First-principles data

Q: What does time-dependent LDA give for hexagonal lanthanum tribromide (P63/m, hexagonal)?
A: The main peak position of the TDDFT energy-loss function is 25.1 eV.

Task: estimate the HSE06 result for In7Te10 (R32).
Answer: computed smallest valence-to-conduction band separation at the same k-point 1.73 eV

Q: What does GGA-PBEsol give for Zr2Al3 (Fdd2)?
A: The λep⟨(ħω)²⟩ is 177 meV² and the logarithmic average phonon frequency ω_log is 18.8 meV.

Q: What does r²SCAN+rVV10 give for CaPdH2 (P4/mmm, tetragonal)?
A: The magnetic moment is 0.00 μB/atom.

Task: estimate the r²SCAN+rVV10 result for RbCl5 (I4/mmm, tetragonal).
Answer: mean atomic volume 32.7 A^3/atom

Q: What does HSE06 give for SrBi2O3(TeO3) (Cmc21)?
A: The computed electronic band gap is 3.68 eV.

Task: estimate the r²SCAN result for Ba8Hf7TiO24 (P4mm, tetragonal) (remark: without LO-TO splitting).
Answer: highest Γ-point phonon frequency 792 cm^-1

Q: What does r²SCAN give for Ca2NiRhH6 (Fm-3m, cubic)?
A: The electrical resistivity due to phonon scattering at 300 K in the direction of highest conductivity, calculated with r²SCAN is 3.18 μΩ-cm, the ρ_max/ρ_min over crystal directions in r2SCAN is 1, the phonon contribution to the resistivity at 77 K (Ziman formula, r2SCAN meta-GGA) is 0.22 μΩ-cm, the temperature coefficient of the phonon-limited resistivity at 300 K in r2SCAN is 0.716 % per K, the r2SCAN Drude scattering time τ at 300 K is 58.3 fs and the plasma energy ħω_p (r2SCAN) is 5.14 eV.

Q: What does r²SCAN+rVV10 give for Cs3H(SH)2 (C2/m)?
A: The formation energy per atom is -0.78 eV atom⁻¹.

Q: What does HSE06 give for Li2ZrP2 (P-3m1, trigonal)?
A: The computed electronic band gap is 0.06 eV.

Task: estimate the r²SCAN result for PbGe3S4 (Pm, monoclinic).
Answer: average intralayer effective mass of electrons at the r²SCAN level 1.06 m0

Q: What does r²SCAN give for MgHg2 (I4/mmm, tetragonal)?
A: The ρ is 10.84 g/cm3, the decomposition energy (negative if stable) is 19 meV atom⁻¹, the cohesive energy of the solid is 1.01 eV atom⁻¹ and the DOS at the Fermi level is 0.25 per eV per atom.

Q: What does r²SCAN+rVV10 give for Hg3Ta2O2F8 (C2/m, monoclinic)?
A: The computed EP at the smallest direct gap is 4.99 eV.

Task: estimate the r²SCAN with spin-orbit coupling result for Tl3AsS3 (R3m).
Answer: overall weight of one spin axis in the CB-edge spin texture with the r2SCAN meta-GGA 50 % and valence-band-edge valley splitting calculated with r²SCAN 0.000 meV

Q: What does GGA-PBEsol give for CaZrTcH6 (F-43m, cubic)?
A: The logarithmic average phonon frequency ω_log is 21.0 meV, the London penetration depth λL in the clean limit is 101 nm, the ξ_clean is 12 nm, the superconducting gap variation over the Fermi surface is 35 % and the λep⟨(ħω)²⟩ is 2313 meV².

Task: estimate the r²SCAN result for Ni3Zn (Pm-3m).
Answer: mean atomic volume 11.0 A^3/atom